Calculated properties

Q: What does optB88-vdW give for orthorhombic Mo2AlSiGe2 (Amm2)?
A: The density of states within about 0.4 eV of the Fermi level is 0.410 states/eV per atom.